Simulation summary

Within r²SCAN, Na2S5U2 (Cmce) is found to have an energy of formation of -1.70 eV per atom. Within r²SCAN, Tb10Mn13C18 (I-43m) is found to have an energy of formation of -0.36 eV per atom. AuMgZn2 (I-4m2) was studied in r²SCAN, where its energy of formation equals -0.26 eV per atom. Within r²SCAN, Rb7CuAu4O2 (Immm) is found to have an energy of formation of -0.67 eV per atom. Within r2SCAN+rVV10, TlCdVO4 (P21/m) is found to have an energy of formation of -1.85 eV per atom. Al2AuGaYb (I4mm) was studied in r²SCAN, where its energy of formation equals -0.65 eV per atom. Within r²SCAN, B2CPu (R-3m) is found to have an energy of formation of -0.52 eV per atom. Within r2SCAN+U+rVV10, Br4CrTl2 (I4/mmm) is found to have an energy of formation of -0.93 eV per atom. Ba2P2Sn (P21/c) was studied in r2SCAN+rVV10, where its energy of formation equals -1.03 eV per atom. TiNb3Ru4 (P4/mmm) was studied in r²SCAN, where its energy of formation equals -0.39 eV per atom. Within r²SCAN, Cr2Pd9Au (P4/mmm) is found to have an energy of formation of -0.13 eV per atom. Within r²SCAN, HfTa3N6 (P21/m) is found to have an energy of formation of -1.38 eV per atom. Within r²SCAN, La4N2Pd (Cmcm) is found to have an energy of formation of -1.05 eV per atom. S2Se3TeY6 (C2/m) was studied in r²SCAN, where its energy of formation equals -1.99 eV per atom. BaIn (Pmma) was studied in r²SCAN, where its energy of formation equals -0.55 eV per atom. Pt8Rh2Sb (C2/m) was studied in r²SCAN, where its energy of formation equals -0.05 eV per atom. Within r²SCAN, GeO8P2Pb (C2/c) is found to have an energy of formation of -2.14 eV per atom. LiMnNaTe2 (P3m1) was studied in r2SCAN+rVV10, where its energy of formation equals -0.94 eV per atom. Within r²SCAN, BaGa2NiZn (P4/mmm) is found to have an energy of formation of -0.32 eV per atom. Within r2SCAN+rVV10, CmHBr2 (P63/mmc) is found to have an energy of formation of -1.66 eV per atom. Within r2SCAN+U, C2CoLiO6 (R-3) is found to have an energy of formation of -1.61 eV per atom. Within r2SCAN+rVV10, As4La2PuSr (P2/m) is found to have an energy of formation of -1.54 eV per atom. AgAsSr2 (Amm2) was studied in r2SCAN+rVV10, where its energy of formation equals -0.83 eV per atom. Within r²SCAN, SrIn2GeSi (P3m1) is found to have an energy of formation of -0.33 eV per atom. Within r²SCAN, AmBaInO4 (P21/c) is found to have an energy of formation of -2.63 eV per atom. Within r²SCAN, LiRa2AtO6 (Fm-3m) is found to have an energy of formation of -1.79 eV per atom. Co7Ti2 (Fmmm) was studied in r²SCAN, where its energy of formation equals -0.15 eV per atom. Ca12Rh5 (I4/m) was studied in r²SCAN, where its energy of formation equals -0.27 eV per atom. Within r²SCAN, Al5MgPd2 (Immm) is found to have an energy of formation of -0.46 eV per atom. Within r²SCAN, Zr6Zn23As (Fm-3m) is found to have an energy of formation of -0.36 eV per atom. Sc6PdTe2 (P-62m) was studied in r²SCAN, where its energy of formation equals -0.83 eV per atom. Within r2SCAN+rVV10, Br8Nb4S9 (I4mm) is found to have an energy of formation of -0.92 eV per atom.